DFT results

Within PBEsol + Kubo-Greenwood, randomly distributed Mg_W substitutional defects in cubic W (Im$\bar{3}$m, No. 229) (mean over directions with stationary atoms, 3.0 defects for every 100 sites of the host lattice) (remark: spin-orbit coupling, which is left out, would probably raise it) is found to have a residual resistivity of 20.2 μΩ cm and a residual resistivity per defect concentration of 6.7 μΩ cm per % of sites.

Within r²SCAN+rVV10, the band of the C-O stretch of CO bonded to Mo (the lower in wavenumber of 2 such; 4 modes per cell) at the reacting site after the step Mo(CO)6 → Mo(CO)5* + CO* on clean Cu(111) surface (slab model with a cell area of 0.9 nm²) (remark: such values missed their lab check in r2SCAN+rVV10; the product may have lower forms) is found to have a harmonic wavenumber of the band's lowest mode of 1967 cm-1 and a harmonic wavenumber of the band's highest mode of 2032 cm-1.

Ti at the Σ19 (331)[1-10] symmetric tilt grain boundary in fcc Al (one solute atom per 0.87 nm²) was studied in r²SCAN (remark: not checked against measurements; may depend on the cell's size), where its free-surface segregation energy from a substitutional site in bulk Al (negative if bound) (solute at its most stable site on either fracture surface) equals -0.13 eV.

Within rev-vdW-DF2, Hf(CH3O)(MeCp)(CH3) adsorbed on Si-terminated HfSi(210) (axes b < c < a) (remark: this method missed its lab check) is found to have a formation energy (against Hf(s), CH4(g), H2O(g) and H2(g)) of 3.36 eV.

Within ωB97M-V/SMD//B3LYP-D4, aqueous-phase oxidation by peroxyacetic acid of the Si-Si bond in silicon modeled as a SiF$_{3}$-SiH(SiH$_{3}$)$_{2}$ cluster (stepwise oxidative pathway, 1 M etchant, 3 added explicit waters) (remark: this method missed its lab check) is found to have an electronic energy of the reactant complex relative to the separated reactants of -32.9 kJ/mol, an electronic energy of the first transition state relative to the separated reactants (Si-O forms and H transfer) of -24.9 kJ/mol, an electronic energy of the intermediate relative to the separated reactants (adduct) of -39.7 kJ/mol, an electronic energy of the second transition state relative to the separated reactants (2 Si-O bonds form, Si-Si breaks and O-O breaks) of -11.6 kJ/mol and an electronic energy of the product complex relative to the separated reactants of -575.0 kJ/mol.

Vanadium diffusing by the vacancy mechanism in trigonal W$_{2}$C (P$\bar{3}$1m, No. 162) (substitutional on the W site, paired with V_W) was studied in r²SCAN (remark: this method missed its lab check), where its activation energy of diffusion at a fixed vacancy concentration equals 2.58 eV.

An Al atom (bonded to 4 O at 1.75 to 1.84 Å; 2.2 Å from the defect's centre; 4.1 Å into the amorphous Al2O3 from the interface at the Ga face (0001) of Al0.25Ga0.75N) at an O vacancy (charge +2; 3.6 Å into the amorphous Al2O3 from the interface at the Ga face (0001) of Al0.25Ga0.75N) in a stack of Al2O3 on Al0.25Ga0.75N(0001) was studied in PBEsol ΔSCF on HSE06 geometries (remark: atoms' shifts narrowly missed their lab check; one small model of the interface; the glass has partly ordered; includes a wider rearrangement of the stack; the frozen core made Al's shifts 12% off in test molecules; includes this model's interface dipole), where its core-level Al 2p binding-energy shift (relative to the mean line inside the Al0.25Ga0.75N without the defect) equals 2.44 eV, its initial-state part of the Al 2p shift (relative to the mean line inside the Al0.25Ga0.75N without the defect) equals 1.77 eV and its final-state (screening) part of the Al 2p shift (relative to the mean line inside the Al0.25Ga0.75N without the defect) equals 0.67 eV.

Within r²SCAN with semicore states, an In atom (bonded to 5 O at 2.05 to 2.21 Å) in amorphous In2O3 (defect-free, quenched sample 6) (remark: such values missed their lab check, which had only other elements; a learned potential made the glass) is found to have a quadrupole coupling C_Q of ¹¹⁵In of -191 MHz.

An In atom (neighbours O at 2.06, 2.12, 2.14, 2.21 and 2.28 Å; nearest metal Ga at 3.01 Å; 2.59 Å from the defect) at an O vacancy holding one H (charge 0; as H on metal; the missing O was bonded to 3 In and 1 Zn; nearest metals Zn at 2.3 Å, In at 2.3 Å, In at 2.3 Å, In at 2.6 Å and In at 3.0 Å) in amorphous InGaZnO_x (In/Ga/Zn molar ratio 1/3/6) was studied in r²SCAN (remark: a learned potential made the glass; it may ionize in a larger cell; this form is never the stable one in HSE06), where its net s spin on the atom (in its PAW sphere) equals 0.013 electrons, its net p spin on the atom (in its PAW sphere) equals 0.003 electrons and its net d spin on the atom (in its PAW sphere) equals 0.000 electrons.

Within r²SCAN, sodium interstitial close to the SiO$_{2}$/Si$_{3}$N$_{4}$ interface (1.6 Å into the amorphous SiO2 from interface 2, bonded to 3 O at charge +1, Fermi level at the VBM of amorphous Si3N4, against bcc Na) (remark: one site in one model; not checked against measurements) is found to have a formation energy (charge +1) of -2.80 eV.

orthorhombic ZrSi$_{2}$ (Cmcm, No. 63) (C49 structure, axes c < a < b, in shear on (010) along [100], other stresses relaxed) was studied in RPBE, where its true shear stress (at 1.4% shear strain) equals 1.47 GPa, its true shear stress (at 3.5% shear strain) equals 3.64 GPa, its true shear stress (at 7% shear strain) equals 7.04 GPa, its true shear stress (at 10.5% shear strain) equals 9.98 GPa, its true shear stress (at 14% shear strain) equals 12.3 GPa and its true shear stress (at 17.5% shear strain) equals 13.7 GPa.

Within r²SCAN+rVV10, a Hf atom (bonded to 11 C and O, and to F of the surface) of intact adsorbed Hf(MeCp)2Me(OMe) on F/a-SiO$_{2}$ at 4.1 F atoms nm⁻² (surface concentration Γ = 0.69 nm⁻²) (remark: one small patch, and a learned potential made the glass; the surface is metastable, as it has a lower form; partly dissociated, with a bond stretched by over 18%) is found to have a shortest bond length Hf-C of 2.27 Å, a longest bond length Hf-C of 2.59 Å, a bond length Hf-O of 2.34 Å, a bond length Hf-F (to the surface) of 2.20 Å and a height above the adsorbate-free surface's top heavy atom of 1.9 Å.

Within r²SCAN, an O atom (bonded to 1 In, 1 Ga and 2 Zn; to 1 In, 1 Ga and 1 Zn without the defect; 2.37 Å from the defect) at an O vacancy holding one H (charge +1; as H on metal; the missing O was bonded to 2 In, 1 Ga and 1 Zn; nearest metals Ga at 1.8 Å, Zn at 2.3 Å, In at 2.6 Å, In at 2.9 Å and In at 3.1 Å) in amorphous InGaZnO_x (In/Ga/Zn molar ratio 3/1/1) (remark: not checked against measurements; a learned potential made the glass; without the cell's charged background, about 0.2 eV higher per unit of positive charge; with the core hole its sign may differ) is found to have an initial-state O 1s binding-energy shift (relative to its element's mean in the defect-free film) of 0.03 eV and an initial-state O 1s binding-energy shift (relative to the same atom without the defect) of 0.20 eV.

α-Al$_{2}$O$_{3}$(1$\bar{1}$02) following HF adsorption on the bare surface to θ = 12.3 nm⁻² (in-plane supercell area: 1.22 nm2) was studied in HSE06//r²SCAN+rVV10 (remark: a rebuilt layer, which a real surface needn't reach), where its shift of the vacuum level from the unmodified surface (against the potential deep in the slab) equals 1.41 eV.

wurtzite GaN co-doped with Mg (12.5% of cation sites) and Mo (4.17% of cation sites) (σ = 0, Ga$_{40}$Mg$_{6}$Mo$_{2}$N$_{48}$ SQS (one configuration), homogeneous P reversal, wurtzite → h-BN-like → inverted wurtzite) was studied in HSE06 on r²SCAN+rVV10 geometries, where its calculated band gap (at the transition state) equals 1.8 eV.

Within HSE06-D3(BJ)//r²SCAN+rVV10, the etch step *Al + *NH2 + HCl(g) → *Al-Cl + NH3(g) (HCl turning NH2 into NH3; once the site has reacted with 1 HCl) on AlN(10$\bar{1}$0) with all outermost Al and N atoms singly capped by F and H respectively (lateral cell size: 0.93 nm²) (remark: includes the relief of any strain from the step before) is found to have a calculated gap of the thin slab with its surface states (after the step, with any gaseous product gone) of 5.86 eV, a highest occupied level of the slab (after the step, with any gaseous product gone, relative to vacuum) of -9.09 eV and a lowest unoccupied level of the slab (after the step, with any gaseous product gone, relative to vacuum) of -3.24 eV.

One impact of a neutral 25 eV Cl atom on reconstructed adsorbate-free β-Si$_{3}$N$_{4}$(0001) (normal incidence, aim offset 0.1 Å from the highest Si atom, miss distances 0.10 Å from Si 0.6 Å under the top and 1.66 Å from N at the top, slab 0 K) was studied in r²SCAN+rVV10 on r²SCAN geometries (remark: not checked against measurements; one trajectory, not a mean), where its lasting energy change (of the relaxed slab holding the Cl and whatever left it, at rest, over the untouched slab and the free projectile) equals -1.18 eV.

Within r²SCAN, CdTe (F-43m) with Na on 3.12% of the Cd sites (4.5×10²⁰ cm⁻³) (periodic array of neutral dopants, at the undoped r2SCAN+rVV10 lattice, no spin-orbit coupling) (remark: not checked against measurements) is found to have a band velocity relative to the undoped band's (corrected for the array's band folding, at the Fermi surface) of 0.94, a spectral weight kept by the unfolded band (at the Fermi surface) of 93 %, a share of the band on Na (at the Fermi surface) of 0.1 % and a share of the band on the replaced atom before doping (at the Fermi surface) of 0.5 %.

AlAs (F-43m) (in shear on (110) along [1-10], other stresses relaxed) was studied in r²SCAN, where its true shear stress (at 1.4% shear strain) equals 0.43 GPa, its true shear stress (at 3.5% shear strain) equals 1.07 GPa, its true shear stress (at 7% shear strain) equals 2.10 GPa, its true shear stress (at 10.5% shear strain) equals 3.06 GPa, its true shear stress (at 14% shear strain) equals 3.94 GPa and its true shear stress (at 17.5% shear strain) equals 4.72 GPa.

The ligand transfer O* + SiF4 → O-SiF3* + F*, which hands F to a top Mg atom (originally bonded to 5 O) on bare MgO(100) (1.41 nm² cell) was studied in ωB97M-V//r²SCAN+rVV10 (remark: not checked against measurements; a halogen has also taken the site of a surface O), where its reaction energy (from the separated reactants to the product, at the best site found) equals -1.48 eV.

In diffusing by the vacancy mechanism in hexagonal TiB$_{2}$ (P6/mmm, No. 191) (substitutional on the Ti site, paired with V_Ti) was studied in optB86b-vdW on r²SCAN geometries (remark: not checked against measurements; activation energies built on it missed their lab check), where its migration barrier (within the (001) plane) equals 5.59 eV, its upper bound on the migration barrier (in all three dimensions) equals 8.66 eV and its top of the highest hop in which the guest moves (above the lowest guest-vacancy pair) equals 1.20 eV.

Within RPBE, gold solute at the Σ5 (210)[001] coincidence-site-lattice symmetric tilt boundary in bcc molybdenum (one solute per 0.89 nm² of boundary area) (remark: only its sign in r2SCAN was checked against measurements) is found to have a Rice-Wang change in the work of separation per solute atom (negative if embrittling) (solute left where the cleavage finds it) of -0.35 eV.

the [Pt(C$_{2}$H$_{7}$NO)$_{2}$]2+ cation in aqueous media (square planar, singlet, ligand bound by 2 alcohol OH and 2 amine N, protonated at coordinated alcohol O ×2; ligand, in any protonation state: ethanolamine) was studied in B3LYP-D4/C-PCM with no outer waters, where its bond length from Pt to the ligand's amine N equals 2.032 Å and its bond length from Pt to the ligand's alcohol OH equals 2.090 Å.

Within PBE0-D3(BJ)//ωB97X-D3(BJ), Pt(OH)⁻ formation by DEA to gaseous Pt(OH)(Me-amd), with Me-amd as the neutral co-fragment (Me-amd: N,N'-dimethylacetamidinato) (remark: not checked against measurements) is found to have a thermochemical threshold energy at 0 K of 2.10 eV.

The etch step (*Ge)2(*SiF)GeF + HF(g) → (*Ge)2GeF2 + *SiHF (HF breaking the Ge-Si dimer bond) on F-terminated Si$_{0.5}$Ge$_{0.5}$(100)-(2×1) surface with one F per dimer atom (in-plane supercell area: 1.22 nm2) was studied in r²SCAN+rVV10 (remark: this method missed its lab check on barriers; one random arrangement of the alloy), where its activation barrier (from the adsorbed state) equals 1.69 eV.

Within r²SCAN+rVV10, the reaction AsH2C(CH3)3(g) + Cl* → AsHC(CH3)3* + HCl(g) (exchange with a surface group; the molecule's H atom bonds to the surface group's Cl atom, and the rest of the molecule stays on the surface) at a surface Ga atom on otherwise unpassivated GaSb(110) surface (neighbouring Sb capped by H, 1.58 nm² simulation cell) (remark: not checked against measurements) is found to have an activation barrier (from the adsorbed state) of 1.24 eV, a transition-state energy (relative to the separated reactants) of 0.03 eV, a reverse barrier (from the adsorbed products) of 0.10 eV and an overall barrier (largest rise from any state to a later one, desorption included) of 1.67 eV.

Within HSE06-D3(BJ)//r²SCAN+rVV10, the ligand transfer O* + NbCl5 → O-NbCl4* + Cl*, which hands Cl to a top Ga atom (originally bonded to 3 O) on clean β-Ga$_{2}$O$_{3}$(010) (in-plane supercell area: 1.37 nm2) (remark: not checked against measurements; includes a rearrangement of the surface; the surface is metastable, as it has a lower form) is found to have a reaction energy (from the separated reactants to the product) of -4.71 eV.

the reaction Ru(Me-amd)2(CO)2* → Ru(Me-amd)2(CO)* + CO* on Al-terminated RuAl(100) precovered with 1.9 Me-amd per nm² (1.61 nm² cell, Me-amd: N,N'-dimethylacetamidinate) was studied in rev-vdW-DF2 (remark: this method missed its lab check on clean surfaces' barriers; DFT didn't follow the whole path), where its activation barrier from the adsorbed reactant equals 0.83 eV and its energy of the transition state less that on the clean surface, both relative to the gas equals 0.16 eV.

A Co interstitial defect (Co$_\text{i}$) in C-type Y$_{2}$O$_{3}$ (at the chemical-potential limit giving the lowest formation energy, Δμ(Co) = 0 eV (elemental reference)) was studied in r²SCAN with HSE06 band edges (remark: a lower state may be missing; the defect may not keep this charge in a larger cell; not checked against measurements), where its formation energy with Fermi level at valence band top (charge -3) equals 19.86 eV.

Within r²SCAN ΔSCF on r²SCAN+rVV10 geometries, a Si atom (bonded to 4 H, and to O of the surface) of intact adsorbed SiH4 on clean m-ZrO$_{2}$($\bar{1}$11) (surface concentration Γ = 0.75 nm⁻²) (remark: not checked against measurements; at best metastable, as a reacted form is lower) is found to have a core-level Si 2p3/2 binding-energy shift (relative to Si bonded to 4 H in gaseous SiH4) of -1.54 eV, an initial-state part of the Si 2p3/2 shift (relative to Si bonded to 4 H in gaseous SiH4) of 0.41 eV and a final-state (screening) part of the Si 2p3/2 shift (relative to Si bonded to 4 H in gaseous SiH4) of -1.95 eV.

An In atom (bonded to 5 O; to 6 O without the defect; 2.41 Å from the defect) at an O vacancy (charge 0; the missing O was bonded to 1 In and 3 Zn; nearest metals Zn at 1.5 Å, Zn at 1.6 Å, Zn at 1.6 Å, In at 2.4 Å and Zn at 3.6 Å) in amorphous In-Ga-Zn oxide (In:Ga:Zn = 1:1:4) was studied in HSE06 on r²SCAN geometries (remark: such values missed their lab check, which had only other elements; a learned potential made the glass), where its quadrupole coupling C_Q of ¹¹⁵In equals -231 MHz.

An O atom (bonded to 1 In and 3 Zn at 1.88 to 2.14 Å) in amorphous indium zinc oxide with an atomic In:Zn ratio of 1:3 (sample 5, generated by quenching, no defect introduced) was studied in r²SCAN with semicore states (remark: such values missed their lab check; a learned potential made the glass), where its quadrupole coupling C_Q of ¹⁷O equals -2.70 MHz.